HSE06 gives Li on Mg's site next to a vacancy of O in MgO [Fm-3m] (charge 0, spin 1/2, about C4v symmetry, nucleus: Mg with 5 O at 2.04 to 2.12 Å, 3.12 Å from the atom with the most spin, mean of 4 alike) (remark: the isotropic part lacks core polarization) a ²⁵Mg HFC principal component Aii (smallest in magnitude) of -11.5 MHz, an intermediate-magnitude principal value of the ²⁵Mg hyperfine tensor of -11.5 MHz and a principal value of A(²⁵Mg) with the greatest magnitude of -15.9 MHz.
HSE06 gives the N_O–Mg_Zr pair in monoclinic ZrO2 [P21/c, No. 14] (charge 0, spin 1/2, on the O site with 3 Zr at a mean 2.09 Å, about C1 symmetry, nucleus: Mg with 6 O at 2.01 to 2.30 Å and 1 N at 2.39 Å, part of the defect, 2.39 Å from the atom with the most spin) (remark: the isotropic part lacks core polarization) a ²⁵Mg HFC principal component Aii (smallest in magnitude) of 2.35 MHz, an intermediate-magnitude principal value of the ²⁵Mg hyperfine tensor of 2.93 MHz and a principal value of A(²⁵Mg) with the greatest magnitude of 3.43 MHz.
HSE06 gives the Mg_C–Be_C pair in diamond (C) (charge -1, spin 1/2, about Cs symmetry, nucleus: Mg with 1 Be at 1.91 Å and 8 C at 1.94 to 2.57 Å, part of the defect, 2.01 Å from the atom with the most spin) (remark: the isotropic part lacks core polarization) a ²⁵Mg HFC principal component Aii (smallest in magnitude) of 4.09 MHz, an intermediate-magnitude principal value of the ²⁵Mg hyperfine tensor of 14.9 MHz and a principal value of A(²⁵Mg) with the greatest magnitude of 15.7 MHz.